We ran CCSD(T)//ωB97X-D3(BJ) on the gas-phase ion-pair formation e⁻ + InEtCl2 → InCl2⁻ + C2H5⁺ + e⁻ (remark: not checked against measurements) and found that its thermochemical reaction threshold ΔE(0 K) is 7.27 eV.
We ran r²SCAN-D4//ωB97X-D3(BJ) on the gas-phase dissociative electron attachment e⁻ + GaMe2(dmp) → GaMe2⁻ + dmp (dmp: 3-dimethylaminopropyl) (remark: not checked against measurements) and found that its thermochemical reaction threshold ΔE(0 K) is 2.69 eV.
We ran r²SCAN-D4//ωB97X-D3(BJ) on the gas-phase dissociative ionization e⁻ + AlMe3(CO) → AlMe3⁺ + CO + 2 e⁻ (remark: not checked against measurements) and found that its thermochemical reaction threshold ΔE(0 K) is 9.03 eV.
We ran PBE0-D3(BJ)//ωB97X-D3(BJ) on the gas-phase ion-pair formation e⁻ + Co(MeCp)H → Co(MeCp)⁺ + H⁻ + e⁻ (remark: not checked against measurements) and found that its thermochemical reaction threshold ΔE(0 K) is 8.85 eV.
When the gas-phase dissociative ionization e⁻ + Mg(EtCp)2 → Mg(EtCp) + EtCp⁺ + 2 e⁻ is calculated with r²SCAN-D4//ωB97X-D3(BJ) (remark: not checked against measurements; a ground state's spin is unsure), the thermochemical reaction threshold ΔE(0 K) is 10.99 eV.
When the fragmentation of gaseous Co(CO)₂(NO)(PH₃) into Co(CO)₂(PH₃) and NO⁻ upon electron capture is calculated with B2GP-PLYP-D3(BJ)//ωB97X-D3(BJ) (remark: not checked against measurements; spin-contaminated), the thermochemical reaction threshold ΔE(0 K) is 1.89 eV.
When the gas-phase ion-pair formation e⁻ + AlH2(nBu) → AlH2⁻ + nBu⁺ (rearranged) + e⁻ is calculated with ωB97M-V//ωB97X-D3(BJ) (remark: not checked against measurements), the thermochemical reaction threshold ΔE(0 K) is 9.25 eV.
When the gas-phase dissociative ionization e⁻ + NiF(dmap) → NiF⁺ + dmap + 2 e⁻ (dmap: 1-dimethylamino-2-propoxo) is calculated with PBE0-D3(BJ)//ωB97X-D3(BJ) (remark: not checked against measurements), the thermochemical reaction threshold ΔE(0 K) is 13.64 eV.
When the gas-phase dissociative electron attachment e⁻ + SiH3Br → SiH3 + Br⁻ is calculated with r²SCAN-D4//ωB97X-D3(BJ) (remark: not checked against measurements), the thermochemical reaction threshold ΔE(0 K) is 0.51 eV.
When ion-pair production in the gas phase (e + OsOF₂ → OsOF⁺ + F⁻ + e) is calculated with B2GP-PLYP-D3(BJ)//ωB97X-D3(BJ) (remark: not checked against measurements; a ground state's spin is unsure), the thermochemical reaction threshold ΔE(0 K) is 10.92 eV.
We ran PBE0-D3(BJ)//ωB97X-D3(BJ) on I atom elimination from SnBr₃I upon gas-phase electron capture to leave the SnBr₃⁻ anion (remark: not checked against measurements) and found that its thermochemical reaction threshold ΔE(0 K) is -1.58 eV.
We ran CCSD(T)//ωB97X-D3(BJ) on the gas-phase ion-pair formation e⁻ + ScCl2(NHMe) → ScCl(NHMe)⁺ + Cl⁻ + e⁻ (remark: not checked against measurements) and found that its thermochemical reaction threshold ΔE(0 K) is 8.13 eV.
When e + Y(SiH₃)Cl₂ → SiH₃ + YCl₂+ + 2e (dissociative ionization, gas phase) is calculated with ωB97M-V//ωB97X-D3(BJ) (remark: not checked against measurements), the thermochemical reaction threshold ΔE(0 K) is 9.07 eV.
When the gas-phase dissociative electron attachment e⁻ + Mo(O)HCl → MoOCl⁻ + H is calculated with PBE0-D3(BJ)//ωB97X-D3(BJ) (remark: not checked against measurements; a ground state's spin is unsure), the thermochemical reaction threshold ΔE(0 K) is 1.52 eV.
We ran r²SCAN-D4//ωB97X-D3(BJ) on O⁺ fragment ion production via e⁻ + TaOCl → TaCl + O⁺ + 2e⁻ in the gas phase (remark: not checked against measurements; a ground state's spin is unsure; lacks the spin-orbit correction) and found that its thermochemical reaction threshold ΔE(0 K) is 22.33 eV.
We ran CCSD(T)//ωB97X-D3(BJ) on dissociative electron ionisation of isolated P(OH)₃ (products: P(OH)₂, OH⁺, 2 e⁻) (remark: not checked against measurements) and found that its thermochemical reaction threshold ΔE(0 K) is 17.44 eV.
When the gas-phase DEA reaction PbOF₂ + e⁻ → PbF₂ + O⁻ is calculated with B2GP-PLYP-D3(BJ)//ωB97X-D3(BJ) (remark: not checked against measurements), the thermochemical reaction threshold ΔE(0 K) is -0.97 eV.
When the gas-phase ion-pair formation e⁻ + SiMe(vinyl) → SiMe⁺ + C2H3⁻ + e⁻ is calculated with CCSD(T)//ωB97X-D3(BJ) (remark: not checked against measurements), the thermochemical reaction threshold ΔE(0 K) is 9.98 eV.
When the gas-phase dissociative ionization e⁻ + GeMe(NH2) → GeMe + NH2⁺ + 2 e⁻ is calculated with CCSD(T)//ωB97X-D3(BJ) (remark: not checked against measurements), the thermochemical reaction threshold ΔE(0 K) is 14.93 eV.
We ran r²SCAN-D4//ωB97X-D3(BJ) on the fragmentation of gaseous MgCl(NH₂) into MgCl and NH₂⁻ upon electron capture (remark: not checked against measurements) and found that its thermochemical reaction threshold ΔE(0 K) is 2.77 eV.
We ran PBE0-D3(BJ)//ωB97X-D3(BJ) on ion-pair production in the gas phase (e + SnF₂(OH) → SnF(OH)⁺ + F⁻ + e) (remark: not checked against measurements) and found that its thermochemical reaction threshold ΔE(0 K) is 9.56 eV.
We ran B2GP-PLYP-D3(BJ)//ωB97X-D3(BJ) on the gas-phase dissociative electron attachment e⁻ + Si(iBu)Cl2 → Si(iBu)Cl⁻ + Cl (remark: not checked against measurements) and found that its thermochemical reaction threshold ΔE(0 K) is 2.51 eV.
We ran PBE0-D3(BJ)//ωB97X-D3(BJ) on the gas-phase ion-pair formation e⁻ + Ru(CO)4(thf) → Ru(CO)3(thf)⁻ + CO⁺ + e⁻ (thf: tetrahydrofuran) (remark: not checked against measurements) and found that its thermochemical reaction threshold ΔE(0 K) is 14.36 eV.
We ran r²SCAN-D4//ωB97X-D3(BJ) on ion-pair production in the gas phase (e + SbH₂I → SbH₂⁺ + I⁻ + e) (remark: not checked against measurements) and found that its thermochemical reaction threshold ΔE(0 K) is 7.96 eV.